beta1-divanadium hydride, under biaxial strain of -1.5% in the (001) plane by DFT (PBEsol) → electronic DOS in a window of about ±0.2 eV centered on the Fermi energy 0.730 states/eV per atom, mean Fermi velocity ⟨vF⟩ 3.433 10⁵ m/s